Within PET-OMAD-S+D3(BJ) (machine-learned potential), Cu$_2$ZnSnS$_3$Se in P1 (-1% uniaxial strain along [010]) (remark: without LO-TO splitting) is found to have an ω$_{max}$(Γ) of 342 cm⁻¹. Within GW (G₀W₀@r2SCAN), AlHI in Immm (on the lattice of InHI) is found to have a computed E$_g$ of 2.36 eV. Within r²SCAN, Ag$_2$HgGaF$_6$ in C2/m is found to have a lowest optical phonon frequency at Γ (imaginary shown as negative) of 35.43 cm⁻¹. N$_2$SeS$_2$O$_2$ in C2/c (at 1 GPa) was studied in PET-OMat-S+D3(BJ) (machine-learned potential) (remark: without LO-TO splitting), where its ω$_{max}$(Γ) equals 1116 cm⁻¹. Ba$_2$MgCdPt$_4$In$_2$ in C222 was studied in HSE06, where its formation enthalpy equals -0.77 eV atom⁻¹. Within SCAN+rVV10, Al$_2$Ti$_4$O$_{11}$ in P$\bar{1}$ (remark: doubtful: it includes the strain energy of another functional's geometry) is found to have a formation enthalpy of -3.25 eV atom⁻¹. Within HSE06, Pb$_4$Cd$_2$S$_3$Se$_3$ in C2/m (+2.25% uniaxial strain along [010]) (remark: without LO-TO splitting) is found to have an ω$_{max}$(Γ) of 206 cm⁻¹. Ti$_2$Ru$_6$B in Fm$\bar{3}$m was studied in HSE06, where its computed E$_g$ equals 0.00 eV. LiMg$_2$AlO$_4$ in I$\bar{4}$2m was studied in r²SCAN, where its electron band mass equals 0.41 m_0. Within LDA, Sr$_4$Zn in Pm$\bar{3}$m (remark: without LO-TO splitting) is found to have an ω$_{max}$(Γ) of 167 cm⁻¹. In$_5$P$_2$As$_3$ in C2 was studied in PBEsol, where its lowest optical phonon frequency at Γ (imaginary shown as negative) equals 60.92 cm⁻¹. Ga$_4$AlPAs$_4$ in R3m (-1.5% biaxial strain in the (0001) plane) was studied in HSE06, where its V/N equals 21.9 Å³/atom. Within mBEEF, ZrRhAs in F$\bar{4}$3m is found to have a formation enthalpy of -1.20 eV atom⁻¹. Within PET-OMat-S (machine-learned potential), CdHg$_2$MgSSe$_3$ in Pm is found to have a V/N of 28.5 Å³/atom. MgSnF$_6$ in Fm$\bar{3}$m was studied in PBEsol, where its electron band mass equals 0.61 m_0. SrCaPt$_3$Zn in R3m (at 10 GPa) was studied in PET-OMAD-S (machine-learned potential), where its lowest optical phonon frequency at Γ (imaginary shown as negative) equals 81.91 cm⁻¹. BaNiZnBr$_6$ in P312 was studied in r²SCAN (remark: doubtful), where its orientationally averaged effective hole mass (harmonic average) equals 2.591 m_0. Within HSE12, 4H-ZnS (+2% uniaxial strain along [11-20]) is found to have a computed E$_g$ of 3.71 eV. Experimentally, unstrained ZnS (4H, P63mc) has a band gap of 3.85 eV. Hg4SeSPo2 in I-4 was studied in PET-MAD-S 1.6+D3(BJ) (machine-learned potential), where its formation enthalpy equals -0.09 eV atom⁻¹. Nb$_5$Hf in C2/m (-1.5% uniaxial strain along [100]) was studied in r²SCAN, where its first-shell Hf bond distance (max.) equals 3.371 Å. CaAg$_4$P$_2$ in Cmmm was studied in MACE-MPA-0 (machine-learned potential), where its V/N equals 18.7 Å³/atom. YTiPdCu in F$\bar{4}$3m was studied in PBEsol, where its V/N equals 17.6 Å³/atom. Within WC, monteponite (CdO) (+1.2% biaxial strain in the (001) plane) is found to have a DOS within ~0.2 eV of E$_F$ of 0.203 states/eV per atom and a mean Fermi speed of 2.276 10⁵ m/s. PbSc2RuO6 in R3 (-1% biaxial strain in the (0001) plane) was studied in r²SCAN, where its V/N equals 12.6 Å³/atom.